DFT results

formula & system & functional & remark & result \\
\hline
gas-phase reaction ZrCl4(OH2) → ZrCl4 + H2O & - & a collision-limit estimate on CCSD(T)//PBE0-D3(BJ) & not checked against measurements & log10(k∞,max/s⁻¹) at 200 °C 9.7; log10(k∞,max/s⁻¹) at 300 °C 10.7; log10(k∞,max/s⁻¹) at 400 °C 11.5 \\
gas-phase reaction LaCp2(NMe2) → LaCp2 + NMe2 & - & a collision-limit estimate on CCSD(T)//PBE0-D3(BJ) & not checked against measurements; a large T1 diagnostic & log10(k∞,max/s⁻¹) at 200 °C -19.5; log10(k∞,max/s⁻¹) at 300 °C -12.8; log10(k∞,max/s⁻¹) at 400 °C -8.1 \\
gas-phase reaction Y(nPr)3 → Y(nPr)2 + nPr & - & a collision-limit estimate on CCSD(T)//PBE0-D3(BJ) & not checked against measurements & log10(k∞,max/s⁻¹) at 200 °C -10.6; log10(k∞,max/s⁻¹) at 300 °C -5.1; log10(k∞,max/s⁻¹) at 400 °C -1.3 \\
gas-phase reaction TiEtCl3 → TiEtCl2 + Cl & - & a collision-limit estimate on ωB97M(2)//PBE0-D3(BJ) & not checked against measurements & log10(k∞,max/s⁻¹) at 200 °C -28.8; log10(k∞,max/s⁻¹) at 300 °C -20.8; log10(k∞,max/s⁻¹) at 400 °C -15.2 \\
gas-phase reaction InMe(NMe2)2 → InMe(NMe2) + NMe2 & - & a collision-limit estimate on ωB97M-V//PBE0-D3(BJ) & not checked against measurements & log10(k∞,max/s⁻¹) at 200 °C -7.6; log10(k∞,max/s⁻¹) at 300 °C -2.9; log10(k∞,max/s⁻¹) at 400 °C 0.4 \\
the gas-phase reaction SiMe3(NiPr2) → SiMe3 + NiPr2 & - & a collision-limit estimate on CCSD(T)//PBE0-D3(BJ) & not checked against measurements & log10(k∞,max/s⁻¹) at 200 °C -22.3; log10(k∞,max/s⁻¹) at 300 °C -14.9; log10(k∞,max/s⁻¹) at 400 °C -9.8 \\
gas-phase reaction SiF3(Me-amd) → SiF3 + Me-amd & Me-amd: N,N'-dimethylacetamidinato & a collision-limit estimate on r2SCAN-D4//PBE0-D3(BJ) & not checked against measurements & log10(k∞,max/s⁻¹) at 200 °C -27.2; log10(k∞,max/s⁻¹) at 300 °C -19.0; log10(k∞,max/s⁻¹) at 400 °C -13.2 \\
gas-phase reaction Hf(iBu)Cl3 → HfCl3 + iBu & - & a collision-limit estimate on r2SCAN-D4//PBE0-D3(BJ) & not checked against measurements & log10(k∞,max/s⁻¹) at 200 °C -12.1; log10(k∞,max/s⁻¹) at 300 °C -6.5; log10(k∞,max/s⁻¹) at 400 °C -2.6 \\
gas-phase reaction [CdF2]2 → 2 CdF2 & - & a collision-limit estimate on PBE0-D3(BJ) & not checked against measurements & log10(k∞,max/s⁻¹) at 200 °C 2.3; log10(k∞,max/s⁻¹) at 300 °C 4.8; log10(k∞,max/s⁻¹) at 400 °C 6.5 \\
the gas-phase reaction TiCp2(NH2)2 → TiCp2(NH2) + NH2 & - & a collision-limit estimate on PBE0-D3(BJ) & not checked against measurements & log10(k∞,max/s⁻¹) at 200 °C -4.8; log10(k∞,max/s⁻¹) at 300 °C -0.8; log10(k∞,max/s⁻¹) at 400 °C 1.9 \\
the gas-phase reaction BCl2(NCO) → BCl2 + NCO & - & a collision-limit estimate on ωB97M(2)//PBE0-D3(BJ) & not checked against measurements & log10(k∞,max/s⁻¹) at 200 °C -43.1; log10(k∞,max/s⁻¹) at 300 °C -32.4; log10(k∞,max/s⁻¹) at 400 °C -24.8 \\
gas-phase reaction Cu(dmamp) → Cu + dmamp & dmamp: 1-dimethylamino-2-methyl-2-propoxo & a collision-limit estimate on ωB97M(2)//PBE0-D3(BJ) & not checked against measurements & log10(k∞,max/s⁻¹) at 200 °C -18.6; log10(k∞,max/s⁻¹) at 300 °C -12.3; log10(k∞,max/s⁻¹) at 400 °C -7.9 \\
gas-phase reaction WF6(NH2Me) → WF6 + MeNH2 & - & a collision-limit estimate on PBE0-D3(BJ) & not checked against measurements & log10(k∞,max/s⁻¹) at 200 °C 11.5; log10(k∞,max/s⁻¹) at 300 °C 12.7 \\
gas-phase reaction SH → S + H & - & a collision-limit estimate on PBE0-D3(BJ) & not checked against measurements & log10(k∞,max/s⁻¹) at 200 °C -23.6; log10(k∞,max/s⁻¹) at 300 °C -16.8; log10(k∞,max/s⁻¹) at 400 °C -12.1 \\
gas-phase reaction Ag(NEt2) → Ag + NEt2 & - & a collision-limit estimate on PBE0-D3(BJ) & not checked against measurements & log10(k∞,max/s⁻¹) at 200 °C 4.0; log10(k∞,max/s⁻¹) at 300 °C 6.1; log10(k∞,max/s⁻¹) at 400 °C 7.6 \\
gas-phase reaction [MoF5]2 → 2 MoF5 & - & a collision-limit estimate on PBE0-D3(BJ) & not checked against measurements; a ground state's spin is unsure & log10(k∞,max/s⁻¹) at 200 °C 9.1; log10(k∞,max/s⁻¹) at 300 °C 11.0; log10(k∞,max/s⁻¹) at 400 °C 12.3 \\
gas-phase reaction AlH2(OiPr) → AlH2 + OiPr & - & a collision-limit estimate on r2SCAN-D4//PBE0-D3(BJ) & not checked against measurements & log10(k∞,max/s⁻¹) at 200 °C -32.4; log10(k∞,max/s⁻¹) at 300 °C -23.5; log10(k∞,max/s⁻¹) at 400 °C -17.2 \\
gas-phase reaction GaEt3(thf) → GaEt3 + THF & thf: tetrahydrofuran & a collision-limit estimate on CCSD(T)//PBE0-D3(BJ) & not checked against measurements & log10(k∞,max/s⁻¹) at 200 °C 11.5; log10(k∞,max/s⁻¹) at 300 °C 12.7 \\
gas-phase reaction Zr(iPr)4 → Zr(iPr)3 + iPr & - & a collision-limit estimate on PBE0-D3(BJ) & not checked against measurements & log10(k∞,max/s⁻¹) at 200 °C -9.0; log10(k∞,max/s⁻¹) at 300 °C -4.0; log10(k∞,max/s⁻¹) at 400 °C -0.4 \\
the gas-phase reaction VF4 → VF3 + F & - & a collision-limit estimate on CCSD(T)//PBE0-D3(BJ) & not checked against measurements; the program warned about an electronic state & log10(k∞,max/s⁻¹) at 200 °C -34.8; log10(k∞,max/s⁻¹) at 300 °C -25.7; log10(k∞,max/s⁻¹) at 400 °C -19.3 \\
gas-phase reaction In(MeCp)3 → In(MeCp)2 + MeCp & - & a collision-limit estimate on ωB97M-V//PBE0-D3(BJ) & not checked against measurements; a species has a lower, rearranged form & log10(k∞,max/s⁻¹) at 200 °C -1.5; log10(k∞,max/s⁻¹) at 300 °C 2.5; log10(k∞,max/s⁻¹) at 400 °C 5.3 \\
gas-phase reaction CoCl2(PH3) → CoCl2 + PH3 & - & a collision-limit estimate on ωB97M-V//PBE0-D3(BJ) & not checked against measurements & log10(k∞,max/s⁻¹) at 200 °C 9.4; log10(k∞,max/s⁻¹) at 300 °C 10.5; log10(k∞,max/s⁻¹) at 400 °C 11.3 \\
the gas-phase reaction Si(vinyl)F3 → SiF3 + vinyl & - & a collision-limit estimate on PBE0-D3(BJ) & not checked against measurements & log10(k∞,max/s⁻¹) at 200 °C -28.9; log10(k∞,max/s⁻¹) at 300 °C -20.5; log10(k∞,max/s⁻¹) at 400 °C -14.7 \\
gas-phase reaction SnCl3(hfac) → SnCl3 + hfac & hfac: hexafluoroacetylacetonato & a collision-limit estimate on PBE0-D3(BJ) & not checked against measurements & log10(k∞,max/s⁻¹) at 200 °C -10.5; log10(k∞,max/s⁻¹) at 300 °C -5.0; log10(k∞,max/s⁻¹) at 400 °C -1.2 \\
the gas-phase reaction SiCl3(NEtMe) → SiCl2(NEtMe) + Cl & - & a collision-limit estimate on PBE0-D3(BJ) & not checked against measurements & log10(k∞,max/s⁻¹) at 200 °C -32.3; log10(k∞,max/s⁻¹) at 300 °C -23.6; log10(k∞,max/s⁻¹) at 400 °C -17.6 \\
gas-phase reaction ZnCl(StBu) → ZnCl + StBu & - & a collision-limit estimate on r2SCAN-D4//PBE0-D3(BJ) & not checked against measurements & log10(k∞,max/s⁻¹) at 200 °C -17.3; log10(k∞,max/s⁻¹) at 300 °C -11.1; log10(k∞,max/s⁻¹) at 400 °C -6.7 \\
gas-phase reaction Nb(NtBu)Me3 → Nb(NtBu)Me2 + Me & - & a collision-limit estimate on CCSD(T)//PBE0-D3(BJ) & not checked against measurements & log10(k∞,max/s⁻¹) at 200 °C -15.0; log10(k∞,max/s⁻¹) at 300 °C -9.2; log10(k∞,max/s⁻¹) at 400 °C -5.0 \\
gas-phase reaction ZnCl(OSiMe3) → ZnCl + OSiMe3 & - & a collision-limit estimate on ωB97M-V//PBE0-D3(BJ) & not checked against measurements; unsure, as CCSD(T) disagrees & log10(k∞,max/s⁻¹) at 200 °C -28.2; log10(k∞,max/s⁻¹) at 300 °C -20.1; log10(k∞,max/s⁻¹) at 400 °C -14.4 \\
gas-phase reaction [AlMe2(NEtMe)]2 → 2 AlMe2(NEtMe) & - & a collision-limit estimate on ωB97M-V//PBE0-D3(BJ) & not checked against measurements & log10(k∞,max/s⁻¹) at 200 °C -3.8; log10(k∞,max/s⁻¹) at 300 °C 0.5; log10(k∞,max/s⁻¹) at 400 °C 3.4 \\
the gas-phase reaction SiMe2(OMe)2 → SiMe(OMe)2 + Me & - & a collision-limit estimate on r2SCAN-D4//PBE0-D3(BJ) & not checked against measurements & log10(k∞,max/s⁻¹) at 200 °C -22.0; log10(k∞,max/s⁻¹) at 300 °C -14.9; log10(k∞,max/s⁻¹) at 400 °C -9.9 \\
the gas-phase reaction GaCl2Br → GaClBr + Cl & - & a collision-limit estimate on ωB97M-V//PBE0-D3(BJ) & not checked against measurements & log10(k∞,max/s⁻¹) at 200 °C -26.5; log10(k∞,max/s⁻¹) at 300 °C -18.9; log10(k∞,max/s⁻¹) at 400 °C -13.6 \\
gas-phase reaction BCl3(thf) → BCl3 + THF & thf: tetrahydrofuran & a collision-limit estimate on PBE0-D3(BJ) & not checked against measurements & log10(k∞,max/s⁻¹) at 200 °C 11.2; log10(k∞,max/s⁻¹) at 300 °C 12.4 \\